Boltzmann equation in r²SCAN, with Cr's mass set to 27 run on spinel cobalt(II) chromite, temperature: 300, mass of: Cr, mass: 27.0 (remark: without scattering by spins) finished: orientation-averaged phonon thermal conductivity at 300 K from the Boltzmann transport equation using r²SCAN and a modified mass for one element = 47.47 W/(m K), maximum directional κ_L at 300 K from the r2SCAN phonon Boltzmann transport equation with one element's mass modified = 47.47 W/(m K), r2SCAN BTE phonon thermal conductivity κ_ph in the direction of poorest heat conduction at 300 K, with one element assigned a different mass = 47.47 W/(m K), κ_L,max/κ_L,min at 300 K (r²SCAN, BTE, mass of one element modified) = 1.00, isotopically pure average lattice thermal conductivity at 300 K (r2SCAN, BTE, one element's mass changed) = 47.67 W/(m K), a-axis lattice thermal conductivity κ_lat at 300 K with mass substitution on one element (r2SCAN, phonon BTE) = 47.47 W/(m K)
Boltzmann equation in r²SCAN, with Nd's mass set to 209 run on scheelite-type neodymium orthoarsenate, temperature: 300, mass of: Nd, mass: 209.0 finished: orientation-averaged phonon thermal conductivity at 300 K from the Boltzmann transport equation using r²SCAN and a modified mass for one element = 7.90 W/(m K), maximum directional κ_L at 300 K from the r2SCAN phonon Boltzmann transport equation with one element's mass modified = 8.69 W/(m K), r2SCAN BTE phonon thermal conductivity κ_ph in the direction of poorest heat conduction at 300 K, with one element assigned a different mass = 6.31 W/(m K), κ_L,max/κ_L,min at 300 K (r²SCAN, BTE, mass of one element modified) = 1.38, isotopically pure average lattice thermal conductivity at 300 K (r2SCAN, BTE, one element's mass changed) = 8.00 W/(m K), r²SCAN BTE mode-averaged phonon linewidth normalized by frequency at 300 K with mass substitution on one element = 1.18 %
Boltzmann equation in r²SCAN, with Al's mass set to 69.7 run on CuAlSeS (No. 24), temperature: 300, mass of: Al, mass: 69.7 finished: orientation-averaged phonon thermal conductivity at 300 K from the Boltzmann transport equation using r²SCAN and a modified mass for one element = 6.07 W/(m K), maximum directional κ_L at 300 K from the r2SCAN phonon Boltzmann transport equation with one element's mass modified = 6.25 W/(m K), r2SCAN BTE phonon thermal conductivity κ_ph in the direction of poorest heat conduction at 300 K, with one element assigned a different mass = 5.73 W/(m K), κ_L,max/κ_L,min at 300 K (r²SCAN, BTE, mass of one element modified) = 1.09, isotopically pure average lattice thermal conductivity at 300 K (r2SCAN, BTE, one element's mass changed) = 6.11 W/(m K), r²SCAN BTE mode-averaged phonon linewidth normalized by frequency at 300 K with mass substitution on one element = 2.74 %
Boltzmann equation in r²SCAN+rVV10, with Hg's mass set to 112.4 run on HgCd4Ga2Se8 (No. 119), temperature: 300, mass of: Hg, mass: 112.4 finished: orientation-averaged phonon thermal conductivity at 300 K from the Boltzmann transport equation using r²SCAN and a modified mass for one element = 2.09 W/(m K), maximum directional κ_L at 300 K from the r2SCAN phonon Boltzmann transport equation with one element's mass modified = 2.41 W/(m K), r2SCAN BTE phonon thermal conductivity κ_ph in the direction of poorest heat conduction at 300 K, with one element assigned a different mass = 1.93 W/(m K), κ_L,max/κ_L,min at 300 K (r²SCAN, BTE, mass of one element modified) = 1.25, isotopically pure average lattice thermal conductivity at 300 K (r2SCAN, BTE, one element's mass changed) = 2.11 W/(m K), r²SCAN BTE mode-averaged phonon linewidth normalized by frequency at 300 K with mass substitution on one element = 2.53 %
Boltzmann equation in r²SCAN+rVV10, with Se's mass set to 127.6 run on Be4Te3Se (No. 121), temperature: 300, mass of: Se, mass: 127.6 finished: orientation-averaged phonon thermal conductivity at 300 K from the Boltzmann transport equation using r²SCAN and a modified mass for one element = 57.36 W/(m K), maximum directional κ_L at 300 K from the r2SCAN phonon Boltzmann transport equation with one element's mass modified = 59.01 W/(m K), r2SCAN BTE phonon thermal conductivity κ_ph in the direction of poorest heat conduction at 300 K, with one element assigned a different mass = 54.06 W/(m K), κ_L,max/κ_L,min at 300 K (r²SCAN, BTE, mass of one element modified) = 1.09, isotopically pure average lattice thermal conductivity at 300 K (r2SCAN, BTE, one element's mass changed) = 94.86 W/(m K), r²SCAN BTE mode-averaged phonon linewidth normalized by frequency at 300 K with mass substitution on one element = 0.27 %
Boltzmann equation in r²SCAN, with Mg's mass set to 72.6 run on wurtzite-derived magnesium germanium nitride, temperature: 300, mass of: Mg, mass: 72.6 finished: orientation-averaged phonon thermal conductivity at 300 K from the Boltzmann transport equation using r²SCAN and a modified mass for one element = 51.58 W/(m K), maximum directional κ_L at 300 K from the r2SCAN phonon Boltzmann transport equation with one element's mass modified = 53.15 W/(m K), r2SCAN BTE phonon thermal conductivity κ_ph in the direction of poorest heat conduction at 300 K, with one element assigned a different mass = 50.02 W/(m K), κ_L,max/κ_L,min at 300 K (r²SCAN, BTE, mass of one element modified) = 1.06, isotopically pure average lattice thermal conductivity at 300 K (r2SCAN, BTE, one element's mass changed) = 57.51 W/(m K), r²SCAN BTE mode-averaged phonon linewidth normalized by frequency at 300 K with mass substitution on one element = 0.54 %
Boltzmann equation in r²SCAN+rVV10, with Zn's mass set to 24.3 run on Zn2Ge2AsP3 (No. 5), temperature: 300, grain: 50, mass of: Zn, mass: 24.3 finished: orientation-averaged phonon thermal conductivity at 300 K from the Boltzmann transport equation using r²SCAN and a modified mass for one element = 31.49 W/(m K), maximum directional κ_L at 300 K from the r2SCAN phonon Boltzmann transport equation with one element's mass modified = 32.70 W/(m K), r2SCAN BTE phonon thermal conductivity κ_ph in the direction of poorest heat conduction at 300 K, with one element assigned a different mass = 29.94 W/(m K), κ_L,max/κ_L,min at 300 K (r²SCAN, BTE, mass of one element modified) = 1.09, isotopically pure average lattice thermal conductivity at 300 K (r2SCAN, BTE, one element's mass changed) = 33.06 W/(m K), r²SCAN BTE mode-averaged phonon linewidth normalized by frequency at 300 K with mass substitution on one element = 0.68 %
Boltzmann equation in r²SCAN+rVV10, with Ag's mass set to 63.5 run on Ag2In2Te3S (No. 5), temperature: 300, mass of: Ag, mass: 63.5 finished: orientation-averaged phonon thermal conductivity at 300 K from the Boltzmann transport equation using r²SCAN and a modified mass for one element = 1.01 W/(m K), maximum directional κ_L at 300 K from the r2SCAN phonon Boltzmann transport equation with one element's mass modified = 1.11 W/(m K), r2SCAN BTE phonon thermal conductivity κ_ph in the direction of poorest heat conduction at 300 K, with one element assigned a different mass = 0.85 W/(m K), κ_L,max/κ_L,min at 300 K (r²SCAN, BTE, mass of one element modified) = 1.30, isotopically pure average lattice thermal conductivity at 300 K (r2SCAN, BTE, one element's mass changed) = 1.01 W/(m K), r²SCAN BTE mode-averaged phonon linewidth normalized by frequency at 300 K with mass substitution on one element = 5.66 %
Boltzmann equation in r²SCAN+rVV10, with Mg's mass set to 87.6 run on Mg4Se3S (No. 160), temperature: 300, mass of: Mg, mass: 87.6 finished: orientation-averaged phonon thermal conductivity at 300 K from the Boltzmann transport equation using r²SCAN and a modified mass for one element = 11.32 W/(m K), maximum directional κ_L at 300 K from the r2SCAN phonon Boltzmann transport equation with one element's mass modified = 12.00 W/(m K), r2SCAN BTE phonon thermal conductivity κ_ph in the direction of poorest heat conduction at 300 K, with one element assigned a different mass = 9.96 W/(m K), κ_L,max/κ_L,min at 300 K (r²SCAN, BTE, mass of one element modified) = 1.20, isotopically pure average lattice thermal conductivity at 300 K (r2SCAN, BTE, one element's mass changed) = 11.98 W/(m K), r²SCAN BTE mode-averaged phonon linewidth normalized by frequency at 300 K with mass substitution on one element = 1.10 %
Boltzmann equation in r²SCAN, with Ba's mass set to 40 run on Ba2NdAlO5 (No. 4), temperature: 300, mass of: Ba, mass: 40.0 finished: orientation-averaged phonon thermal conductivity at 300 K from the Boltzmann transport equation using r²SCAN and a modified mass for one element = 1.14 W/(m K), maximum directional κ_L at 300 K from the r2SCAN phonon Boltzmann transport equation with one element's mass modified = 1.17 W/(m K), r2SCAN BTE phonon thermal conductivity κ_ph in the direction of poorest heat conduction at 300 K, with one element assigned a different mass = 1.10 W/(m K), κ_L,max/κ_L,min at 300 K (r²SCAN, BTE, mass of one element modified) = 1.06, isotopically pure average lattice thermal conductivity at 300 K (r2SCAN, BTE, one element's mass changed) = 1.14 W/(m K), r²SCAN BTE mode-averaged phonon linewidth normalized by frequency at 300 K with mass substitution on one element = 6.90 %
Boltzmann equation in r²SCAN, with Hg's mass set to 69.7 run on HgGa4As4Se (No. 160), temperature: 300, mass of: Hg, mass: 69.7 finished: orientation-averaged phonon thermal conductivity at 300 K from the Boltzmann transport equation using r²SCAN and a modified mass for one element = 4.63 W/(m K), maximum directional κ_L at 300 K from the r2SCAN phonon Boltzmann transport equation with one element's mass modified = 5.87 W/(m K), r2SCAN BTE phonon thermal conductivity κ_ph in the direction of poorest heat conduction at 300 K, with one element assigned a different mass = 2.15 W/(m K), κ_L,max/κ_L,min at 300 K (r²SCAN, BTE, mass of one element modified) = 2.73, isotopically pure average lattice thermal conductivity at 300 K (r2SCAN, BTE, one element's mass changed) = 4.69 W/(m K), r²SCAN BTE mode-averaged phonon linewidth normalized by frequency at 300 K with mass substitution on one element = 2.37 %
Boltzmann equation in r²SCAN, with Sr's mass set to 40.1 run on SrCaP2 (No. 189), temperature: 300, grain: 20, mass of: Sr, mass: 40.1 finished: orientation-averaged phonon thermal conductivity at 300 K from the Boltzmann transport equation using r²SCAN and a modified mass for one element = 7.73 W/(m K), maximum directional κ_L at 300 K from the r2SCAN phonon Boltzmann transport equation with one element's mass modified = 8.23 W/(m K), r2SCAN BTE phonon thermal conductivity κ_ph in the direction of poorest heat conduction at 300 K, with one element assigned a different mass = 7.47 W/(m K), κ_L,max/κ_L,min at 300 K (r²SCAN, BTE, mass of one element modified) = 1.10, isotopically pure average lattice thermal conductivity at 300 K (r2SCAN, BTE, one element's mass changed) = 7.82 W/(m K), r²SCAN BTE mode-averaged phonon linewidth normalized by frequency at 300 K with mass substitution on one element = 1.20 %
Boltzmann equation in r²SCAN, with Ga's mass set to 114.8 run on Sc3GaS6 (No. 146), temperature: 300, mass of: Ga, mass: 114.8 finished: orientation-averaged phonon thermal conductivity at 300 K from the Boltzmann transport equation using r²SCAN and a modified mass for one element = 1.21 W/(m K), maximum directional κ_L at 300 K from the r2SCAN phonon Boltzmann transport equation with one element's mass modified = 1.28 W/(m K), r2SCAN BTE phonon thermal conductivity κ_ph in the direction of poorest heat conduction at 300 K, with one element assigned a different mass = 1.17 W/(m K), κ_L,max/κ_L,min at 300 K (r²SCAN, BTE, mass of one element modified) = 1.10, isotopically pure average lattice thermal conductivity at 300 K (r2SCAN, BTE, one element's mass changed) = 1.21 W/(m K), r²SCAN BTE mode-averaged phonon linewidth normalized by frequency at 300 K with mass substitution on one element = 5.10 %
Boltzmann equation in r²SCAN, with Se's mass set to 32.1 run on Ca4SeS3 (No. 221), temperature: 300, grain: 20, mass of: Se, mass: 32.1 finished: orientation-averaged phonon thermal conductivity at 300 K from the Boltzmann transport equation using r²SCAN and a modified mass for one element = 17.39 W/(m K), maximum directional κ_L at 300 K from the r2SCAN phonon Boltzmann transport equation with one element's mass modified = 17.39 W/(m K), r2SCAN BTE phonon thermal conductivity κ_ph in the direction of poorest heat conduction at 300 K, with one element assigned a different mass = 17.39 W/(m K), κ_L,max/κ_L,min at 300 K (r²SCAN, BTE, mass of one element modified) = 1.00, isotopically pure average lattice thermal conductivity at 300 K (r2SCAN, BTE, one element's mass changed) = 18.17 W/(m K), r²SCAN BTE mode-averaged phonon linewidth normalized by frequency at 300 K with mass substitution on one element = 0.82 %
Boltzmann equation in r²SCAN+rVV10, with Li's mass set to 107.9 run on chalcopyrite LiGaTe2 (I-42d), temperature: 300, mass of: Li, mass: 107.9 finished: orientation-averaged phonon thermal conductivity at 300 K from the Boltzmann transport equation using r²SCAN and a modified mass for one element = 2.67 W/(m K), maximum directional κ_L at 300 K from the r2SCAN phonon Boltzmann transport equation with one element's mass modified = 3.03 W/(m K), r2SCAN BTE phonon thermal conductivity κ_ph in the direction of poorest heat conduction at 300 K, with one element assigned a different mass = 2.49 W/(m K), κ_L,max/κ_L,min at 300 K (r²SCAN, BTE, mass of one element modified) = 1.21, isotopically pure average lattice thermal conductivity at 300 K (r2SCAN, BTE, one element's mass changed) = 2.73 W/(m K), r²SCAN BTE mode-averaged phonon linewidth normalized by frequency at 300 K with mass substitution on one element = 1.54 %
Boltzmann equation in r²SCAN+rVV10, with Hg's mass set to 112.4 run on HgIn2GeAs4 (No. 121), temperature: 300, grain: 20, mass of: Hg, mass: 112.4 (remark: without scattering by electrons; metallic, and in good metals electrons carry most of the heat; the lattice part leaves out scattering by electrons, so may be too high) finished: orientation-averaged phonon thermal conductivity at 300 K from the Boltzmann transport equation using r²SCAN and a modified mass for one element = 4.35 W/(m K), maximum directional κ_L at 300 K from the r2SCAN phonon Boltzmann transport equation with one element's mass modified = 4.49 W/(m K), r2SCAN BTE phonon thermal conductivity κ_ph in the direction of poorest heat conduction at 300 K, with one element assigned a different mass = 4.28 W/(m K), κ_L,max/κ_L,min at 300 K (r²SCAN, BTE, mass of one element modified) = 1.05, isotopically pure average lattice thermal conductivity at 300 K (r2SCAN, BTE, one element's mass changed) = 4.37 W/(m K), a-axis lattice thermal conductivity κ_lat at 300 K with mass substitution on one element (r2SCAN, phonon BTE) = 4.28 W/(m K)